We ran r2SCAN+rVV10 on Co3Al2Fe in P-3m1 (remark: doubtful: it includes the strain energy of another functional's geometry) and found that its mixing enthalpy with respect to Pm-3m CoAl and Pm-3m CoFe is 9.660 meV atom⁻¹.